Computed values

Q: What does r2SCAN give for Pd6Pt3Zn in No. 11?
A: The DOS at the Fermi level is 1.38 per eV per atom.

Task: estimate the r2SCAN result for Ag5Au6Bi in Immm.
Answer: DOS at the Fermi level 0.28 per eV per atom

Q: What does r2SCAN give for Ga5Pt11 in No. 10?
A: The DOS at the Fermi level is 0.39 per eV per atom.

Task: estimate the r2SCAN result for HfIr2Rh in No. 123.
Answer: DOS at the Fermi level 0.68 per eV per atom

Q: What does r2SCAN give for Hf5N5Sc in No. 12?
A: The DOS at the Fermi level is 0.34 per eV per atom.

Q: What does r2SCAN give for HfMnPt2 in No. 123?
A: The DOS at the Fermi level is 0.44 per eV per atom.

Q: What does r2SCAN give for Zr3PdPt2Zn2In in Amm2?
A: The DOS at the Fermi level is 0.53 per eV per atom.

Task: estimate the r2SCAN result for IrPdGe2 in Pmn21.
Answer: DOS at the Fermi level 0.15 per eV per atom

Task: estimate the r2SCAN result for ErGa6 in No. 125.
Answer: DOS at the Fermi level 0.16 per eV per atom

Q: What does r2SCAN give for O4Rb3Tl2 in No. 15?
A: The DOS at the Fermi level is 0.19 per eV per atom.

Task: estimate the r2SCAN result for Co3Ga16Gd4 in No. 123.
Answer: DOS at the Fermi level 0.18 per eV per atom

Q: What does r2SCAN give for Cu2Ga3NiSc2Zr in No. 38?
A: The DOS at the Fermi level is 0.44 per eV per atom.

Task: estimate the r2SCAN result for Ce2PdGa10 in I4/mmm.
Answer: DOS at the Fermi level 0.28 per eV per atom

Task: estimate the r2SCAN result for CrMn2Ni in P4/mmm.
Answer: DOS at the Fermi level 0.49 per eV per atom

Task: estimate the r2SCAN result for Ca2In2LaMg2 in No. 166.
Answer: DOS at the Fermi level 0.43 per eV per atom

Task: estimate the r2SCAN result for Ca3Pd2Ga3Ge in P-62m.
Answer: DOS at the Fermi level 0.29 per eV per atom

Task: estimate the r2SCAN result for BaF7Zn2 in No. 65.
Answer: DOS at the Fermi level 0.38 per eV per atom

Task: estimate the r2SCAN result for Co2Rh4Ir5 in C2/m.
Answer: DOS at the Fermi level 1.06 per eV per atom

Q: What does r2SCAN+rVV10 give for AlAu2InSe4 in No. 82?
A: The DOS at the Fermi level is 0.003 per eV per atom.

Task: estimate the r2SCAN result for Au2NbGa in P4/mmm.
Answer: DOS at the Fermi level 0.45 per eV per atom

Q: What does r2SCAN give for Mn6P4Zn in No. 187?
A: The DOS at the Fermi level is 0.49 per eV per atom.

Q: What does r2SCAN+rVV10 give for Br2La4PtRh in No. 10?
A: The DOS at the Fermi level is 0.63 per eV per atom.

Q: What does r2SCAN give for Mn3SiTi2 in No. 194?
A: The DOS at the Fermi level is 0.60 per eV per atom.

Task: estimate the r2SCAN result for AgMg5Pt4 in No. 123.
Answer: DOS at the Fermi level 0.22 per eV per atom

Task: estimate the r2SCAN result for Rh2Zn2Ga in P4/mbm.
Answer: DOS at the Fermi level 0.31 per eV per atom

Task: estimate the r2SCAN result for La3Zn2Al9 in Immm.
Answer: DOS at the Fermi level 0.28 per eV per atom

Task: estimate the r2SCAN+rVV10 result for FeLa3Sb in No. 221.
Answer: DOS at the Fermi level 0.70 per eV per atom

Q: What does r2SCAN give for Ga2Ta2Y in No. 139?
A: The DOS at the Fermi level is 0.66 per eV per atom.

Task: estimate the r2SCAN result for AlPt6Ta in No. 123.
Answer: DOS at the Fermi level 0.16 per eV per atom

Task: estimate the r2SCAN result for Mg4NbRh5 in P4/mmm.
Answer: DOS at the Fermi level 0.44 per eV per atom

Q: What does r2SCAN give for AsC2GaV4 in No. 187?
A: The DOS at the Fermi level is 0.52 per eV per atom.

Task: estimate the r2SCAN result for AgCu5Pd2 in No. 139.
Answer: DOS at the Fermi level 0.31 per eV per atom